Computed values

monoclinic LuNiO3 by r2SCAN+U -> N_v at 300 K 4.3e+19 cm⁻³, energy separation to the next valence band of the same spin 0.00 eV, absolute energy difference between the majority- and minority-spin VBMs 0.68 eV